DFT results

PdPb2 in #140 | r2SCAN meta-GGA | DOS near EF (about ±0.4 eV): 0.445 states/eV per atom
FePd in R-3m, (11-20) surface, 5.3 Å film | DFT (PBEsol) | workfunction: 4.53 eV
CaS in F-43m, Se substituting for S, 1 in 16 | PBE+D3(BJ) (remark: doubtful: it includes the strain energy of another functional's geometry) | substitution energy E_sub: 0.53 eV
InGaSeTe, Cd substituting for In in a sheet, 25% Cd | DFT-LDA (remark: doubtful) | workfunction: 5.33 eV
GeSb2Te4 in #160, 2D sheet, 1-layer-thick film | HSE06 hybrid DFT (remark: doubtful) | E_vac − E_CBM: 4.12 eV
Nb5VSn2 in #115 | DFT (PBE) | enthalpy of mixing ΔH_mix from the Pm-3n end members V3Sn and Nb3Sn: 21.51 meV/atom
LiCl in #71, Cl-site O (O_Cl), (110)-oriented, in-plane biaxial strain of +1.6%, 1 of 16 sites doped | DFT (PBE) | total spin moment per cell: 1 μB | maximum spin magnetic moment on a single atom: 0.918 μB
Cs2TiCl4Br2 in Imm2, (110) surface, 12.0 Å film | DFT (PBEsol) | mean nearest-neighbour (NN) spacing: 2.649 Å | slab thickness d between the centres of the outermost atoms: 9.017 Å | minimum interatomic distance: 2.313 Å